compound & symmetry & case & method & remark & work function Φ [eV] \\
\hline
Ag3ZnAl6 & P-3m1 & (10-10) surface, 7.6 Å film & HSE06 hybrid DFT & - & 4.10 \\
MnFe₂PtNi₂(110) & P4mm & d_slab = 5.6 Å & DFT (PBEsol) & not the ground state & 4.83 \\
SrGa₂Al(001) & Pnma & d_slab = 5.7 Å & r²SCAN+SOC & doubtful & 3.41 \\
TaTe₅ & Cmcm & 2D sheet, 2-layer & r²SCAN+D3(BJ) & doubtful & 4.15 \\
CaPtAl(100) & Pnma & d_slab = 7.1 Å & DFT (PBEsol) & - & 4.23 \\
Au₃AgSn₂(010) & Cmcm & d_slab = 7.6 Å & r2SCAN meta-GGA & - & 4.13 \\
GdPdBi & - & thin film exposing the (110) face, t ≈ 12 Å, outermost Gd atoms replaced with Y & r2SCAN meta-GGA & - & 3.66 \\
Ca₄PtAu & - & thin film exposing the (001) face, roughly 11 angstroms thick, using the ordered phase's crystallographic axes & DFT (PBEsol) & - & 2.96 \\
Mg₂La₈In(001) & C2/m & d_slab = 15.2 Å & SOGGA & - & 3.00 \\
Hf₄ZrCu(101) & P4/mmm & d_slab = 12.1 Å & r2SCAN meta-GGA & - & 3.45 \\
ZrNiGe & P63mc & (11-20) surface, 6.1 Å film & DFT (PBEsol) & - & 4.41 \\
CaNi₂Cu₄(101) & I4/mmm & d_slab = 7.6 Å & HISS & - & 4.26 \\
BaMn2PAs & I4mm & (100) surface, 3.8 Å film & DFT (PBEsol) & - & 4.09 \\
CoCu₃Sn₆(001) & P2₁/c & d_slab = 18.2 Å & DFT-LDA & - & 4.50 \\
ScPo(11-20) & P6₃/mmc & d_slab = 6.0 Å & DFT-LDA & - & 3.53 \\
V₄WRu(100) & Cmmm & d_slab = 4.2 Å & TM & - & 4.68 \\
NiAu2 & - & (001) film, about 13 Å thick & DFT (PBEsol) & - & 5.01 \\
HfTaCN(11-20) & P3m1 & d_slab = 9.3 Å & EV93 & - & 3.48 \\
HfPtPd₂(100) & I4/mmm & d_slab = 7.9 Å & r2SCAN meta-GGA & - & 4.33 \\
Si₄C₃Ge(010) & Pmn2₁ & d_slab = 11.5 Å & DFT-LDA & - & 4.57 \\
LaHfGe₃(11-20) & P6₃/mmc & d_slab = 9.6 Å & DFT (PBEsol) & - & 4.13 \\
CoPt₂Cu & - & thin film exposing the (110) face, t ≈ 8 Å, outermost Co atoms replaced with Ir & DFT-LDA & - & 5.67 \\
RuIr2Co2 & R-3m & (0001) surface, 10.5 Å film & DFT (PBEsol) & - & 5.54 \\
MgSc3Pd2 & P4/mmm & (110) surface, 7.1 Å film & r²SCAN+D3(BJ)-ATM & - & 3.65 \\